First-principles data

Q: What does r2SCAN give for Sr$_3$In$_4$Pb [Cmcm] (structure optimized with r2SCAN, axes chosen so that c > b > a)?
A: The ρ₀λ product along a (constant mean free path approximation) is 52.9 ×10⁻¹⁶ Ω m², the resistivity–mean free path product for transport along b, constant-λ approximation is 86.5 ×10⁻¹⁶ Ω m², the ρλ along the c axis at constant λ is 135 ×10⁻¹⁶ Ω m² and the resistivity scaling figure of merit ρλ (constant-λ approximation, from orientation-averaged σ) is 79.2 ×10⁻¹⁶ Ω m².

Q: What does harmonic transition-state theory on RPBE//rev-vdW-DF2 give for the reaction Al(CH3CH(CH2)CH3)3* → Al(CH3CH(CH2)CH3)2* + CH3CH(CH2)CH3* on Al/Ni-terminated NiAl(110) precovered with 3.0 (Cp) per nm² (1.64 nm² cell) (remark: the barrier may be too high, as the path starts above the reactants' lowest state; the saddle has no imaginary mode on a rigid slab; may be too fast, as any rise to the separated fragments isn't counted)?
A: The log10 of the probability of reaction per impinging gas molecule at 300 °C, provided the layer does not block it is -39.7.

Q: What does ωB97M-V//r2SCAN+rVV10 give for the reaction Ru(tmm)(CO)3 → Ru(tmm)(CO)2* + CO (Ru(tmm)(CO)3 = tricarbonyl(trimethylenemethane)ruthenium) at a full inhibitor layer of trichloro(propyl)silane (bound by Si(nPr)Cl3 + H* → SiC3H7Cl2* + HCl; 2.6 per nm²), less one molecule per cell, on NH$_2$/NH-terminated amorphous Si$_3$N$_4$ (4.3 NH$_2$/nm², 4.3 NH/nm²) (in-plane cell area 1.16 nm²) (remark: not checked against measurements; its edge-sharing tetrahedra may be unusually reactive; one patch of a glass that a learned potential made; the slab has a lower form)?
A: The energy change of reaction from isolated reactants to adsorbed products is 1.03 eV and the ΔE$_{rxn}$ (separated reactants → separated products) is 1.18 eV.

Task: estimate the transition-state theory on optB88-vdW//r2SCAN+rVV10 (no better than guessing on published processes) result for the initial uptake of HfCl4 after the inhibitor aniline (100 Pa; a full layer wherever it stays) on bare NiSi(010), in the setting Pnma, whose b is the shortest axis versus amorphous SiO2 with 4.1 OH per nm² (precursor at 10 Pa) (remark: r2SCAN+rVV10 missed its lab check on sticking probabilities; first steps on ideal surfaces, not a film's selectivity; one patch of a glass that a learned potential made; the slab has a lower form; this approach missed its lab check on selectivity; uptake on NiSi(010) is rough).
Answer: log10(rate on NiSi(010) / rate on SiO$_2$) at 150 °C -15.4, log10(rate on NiSi(010) / rate on SiO$_2$) at 250 °C -13.4 and log10(rate on NiSi(010) / rate on SiO$_2$) at 350 °C -12.0

Q: What does r2SCAN + transition-state theory with a kT/h prefactor give for a Si dangling bond (backed by two Si and one Ge, a centre of the Pb family) near the interface of SiO$_2$ layer on Si$_{0.75}$Ge$_{0.25}$(001) strained to match silicon in-plane (0.9 Å into the Si0.75Ge0.25 from interface 1, total charge 0, reaction: Si• + HF → Si-F + H) (remark: one path at one site in one model; the released atom ends up bonded, not free; not checked against measurements)?
A: The common logarithm of the forward rate coefficient in s⁻¹, with zero-point correction, at 125 °C is -3.0 and the common logarithm of the forward rate coefficient in s⁻¹, with zero-point correction, at 400 °C is 3.7.

Q: What does r2SCAN give for the aluminum self-interstitial in alpha-alumina (charge state +1) (remark: such values missed their lab check)?
A: The initial-state O 1s core-level binding-energy shift relative to the perfect crystal, averaged over 3 atoms 1.9 Å from the defect center is 1.12 eV, the initial-state O 1s core-level binding-energy shift relative to the perfect crystal, averaged over 3 atoms 2.2 Å from the defect center is -0.46 eV, the ΔE$_B$(O 1s) w.r.t. perfect bulk (initial-state approx., 1 atom, 3.2 Å from defect center) is 0.36 eV and the initial-state O 1s core-level binding-energy shift relative to the perfect crystal, averaged over 3 atoms 3.8 Å from the defect center is 0.69 eV.

Q: What does r2SCAN+rVV10 give for a supported Ir_4 cluster on bare TiN(111), Ti-terminated (minimum-energy configuration found, non-reacted with the surface) (remark: this method missed its lab check; a larger cell may hold a lower, longer shape; the slab's magnetism may be an artefact)?
A: The E$_{form}$ per atom (vs. bulk metal) is -0.43 eV, the mean adsorption energy per atom relative to free atoms (positive = exothermic) is 8.01 eV and the energy to split into supported clusters of 2 and 2 atoms is 0.47 eV.

Q: What does rev-vdW-DF2 give for a 4-layer stack of H-MoTe2 in AbA BaB AbA BaB stacking (atomic planes listed from the bottom, A/B/C for anions and a/b/c for cations) (remark: not checked against measurements)?
A: The lattice parameter fixed to that of the isolated monolayer is 3.523 Å, the binding energy per interface between layers is 24.06 meV/Å², the electrostatic potential step Δφ across the slab (vacuum above minus below) is 0.0 mV and the P_2D (out of plane, positive upward) is 0.000 pC/m.

Q: What does r2SCAN give for an O atom (neighbours Ga at 1.82 Å (which has 3 O), Ga at 1.85 Å (4 O), In at 2.35 Å (5 O); 2.39 Å from the defect) at an O vacancy holding one H (charge 0; as H on metal; the missing O was bonded to 2 In, 1 Ga and 1 Zn; nearest metals Zn at 1.9 Å, Ga at 1.9 Å, In at 2.0 Å, In at 2.4 Å and Zn at 3.2 Å) in InGaZnO$_4$ (amorphous, quench rate = 3 K/ps) (remark: not checked against measurements; a learned potential made the glass; it may ionize in a larger cell; this form is never the stable one in HSE06)?
A: The one-third of the trace of the ¹⁷O hyperfine tensor is -24.2 MHz, the principal value of A(¹⁷O) with the smallest magnitude is -13.9 MHz, the ¹⁷O hyperfine tensor eigenvalue of second-largest magnitude is -14.1 MHz and the principal value of A(¹⁷O) with the largest magnitude is -44.5 MHz.

Task: estimate the r2SCAN molecular dynamics result for the recoil ejection of S from the surface of two-dimensional MoS$_2$ monolayer (kick 25° from the outward normal at a random open azimuth to the S atom, which has 3 S-Mo bonds to the surface and is outermost, 1.40 nm² cell at 0 K) (remark: not checked against measurements).
Answer: threshold energy for recoil ejection 6.66 eV and ratio of threshold recoil energy to frozen-atom removal energy 1.10

Q: What does r2SCAN+rVV10//rev-vdW-DF2 give for the cleavage of adsorbed SiHN(C(CH$_3$)(NCH$_3$))(CH$_3$) into surface-bound N,N'-dimethylacetamidinate and SiH on the silicon-terminated (011) face of MnP-type RhSi (axes chosen so that b < a < c) (Me-amd: N,N'-dimethylacetamidinate) (remark: the same calculation in rev-vdW-DF2 missed its lab check; the saddle has no imaginary mode on a rigid slab)?
A: The energy barrier for the surface reaction from the adsorbed initial state is 0.82 eV.

Task: estimate the scalar-relativistic r2SCAN result for an isolated pair of neutral Ca and Ni atoms (lowest electronic state found).
Answer: energy of the next electron configuration found above the lowest at 0.2 Å separation 0.47 eV, energy of the next electron configuration found above the lowest at 0.35 Å separation 0.91 eV, energy of the next electron configuration found above the lowest at 0.4 Å separation 0.17 eV, energy of the next electron configuration found above the lowest at 0.5 Å separation 0.77 eV and energy of the next electron configuration found above the lowest at 0.6 Å separation 0.21 eV

Q: What does HSE06 (partly with r2SCAN force constants) + T-matrix and Boltzmann transport give for Fe on Ga's site in wurtzite GaN [P63mc] (charge +1, 4 unpaired electrons, no free-carrier scattering, 1e20 defects/cm³) (remark: the same calculation in r2SCAN missed its lab check on dopants that give free carriers; leaves out scattering by the defect's spin or reorientation; from a small supercell, whose images affect the defect strongly)?
A: The average phonon-defect relaxation rate 1/τ at 1 THz, mass mismatch only is 0.0017 ns⁻¹, the average phonon-defect relaxation rate 1/τ at 1.5 THz, mass mismatch only is 0.0088 ns⁻¹, the average phonon-defect relaxation rate 1/τ at 2 THz, mass mismatch only is 0.029 ns⁻¹, the average phonon-defect relaxation rate 1/τ at 3 THz, mass mismatch only is 0.17 ns⁻¹, the average phonon-defect relaxation rate 1/τ at 4 THz, mass mismatch only is 0.78 ns⁻¹ and the average phonon-defect relaxation rate 1/τ at 6 THz, mass mismatch only is 6.1 ns⁻¹.

Q: What does rev-vdW-DF2 give for H scission step BH$_2$OC(CF$_3$)(CHC(CF$_3$)(O))* → BHOC(CF$_3$)(CHC(CF$_3$)(O))* + H* on the (211) facet of Ir (remark: the barrier may be far too high, as the path may not begin at the reactant's lowest pose)?
A: The B–H distance in the transition state, breaking bond is 1.75 Å, the magnitude of the TS imaginary frequency with the slab atoms held fixed is 311 cm-1, the net adsorbate charge at the transition state from Bader analysis is -0.60 e and the zero-point energy correction to the forward activation energy is -0.08 eV.

Task: estimate the rev-vdW-DF2//r2SCAN+rVV10 result for the reaction Ga(HCOO)* + 2 F* → Ga vacancy + GaF2(HCOO)(g) at a top Ga atom (originally bonded to 5 F) on fivefold-coordinated site on GaF$_3$(01-12) (2.01 nm² slab cell) (remark: not checked against measurements).
Answer: energy change on desorption of the etch product 4.31 eV

Q: What does rev-vdW-DF2 give for HCHO adsorbed on bare Mo(110) (coverage 0.89 per nm², intact) (remark: the same calculation in r2SCAN+rVV10 missed its lab check)?
A: The E$_{ad}$ (negative values indicate attraction to the surface) is -2.40 eV.